Computed values

At the r²SCAN level, the YMgGa (10-10) surface in #189 (top layer Ga, then Y and, on the other side, top layer Mg, then YMgGa) shows a mean surface energy of 1.37 J/m² and a mean tensile surface stress averaged over directions of 0.8 N/m.
At the r2SCAN+rVV10 level, the NbNiTe5 (041) surface in #63 (top layer half a plane of Te, then half a plane of Te, Te, Nb, NiTe (out of NiTe2) and Nb) shows a work function of 4.87 eV.
At the HSE level, a pair made of a Ca atom occupying a Zr lattice site and an Al atom occupying a Zr lattice site in monoclinic ZrO2 in #14 (remark: shallow levels aren't counted) shows a lowest stable charge of -3 e.
According to r²SCAN, the C40 CrSi2 (10-11) surface in #180 (top layer half a plane of Si, then Si) has an outer atoms move out from slab middle (Si) of -0.06 Å.
According to HSE, the La3Gd5O12 (111) surface in #24 (top layer 3 O, then 6 O, from the bulk band edges) has an electron affinity of 1.05 eV.
At the r²SCAN level, the neutral Fe vacancy in mu-Mo6Fe7 (3a site (0, 0, 0), Fe-rich conditions) shows a formation energy of 1.76 eV.
At the r2SCAN+U level, the NaDyNiWO6 (100) surface in #4 (top layer O, then O, O and Dy) shows an outer atoms move out from slab middle (O) of -0.13 Å.
According to r2SCAN with HSE06 band edges, a Mn atom occupying a Sr lattice site in Sr3B2S6 in #15 (8f lattice site located at 0.16, 0.49, 0.59) has an emission width at 300 K (hole capture at charge -1) of 0.63 eV.
According to r²SCAN, the Sc4C5 (100) surface in #55 (top layer Sc, then C) has an outer atoms move out from slab middle (Sc) of -0.04 Å.
At the r²SCAN level, the (100) surface of LaYS3 in P21/m (ending in S over Y (out of YS), S (out of YS) and LaS) shows a surface energy of 0.74 J/m2.
According to r²SCAN, the (010) surface of Pt2PdAl in Fmmm (ending in Pd2Al2 over Pt) has a work function of 4.69 eV.
According to HSE, the random-alloy phase of Ba4NbTaO9 in #176 has a gaps to the conduction edge at other points (Γ) of 5.56 eV.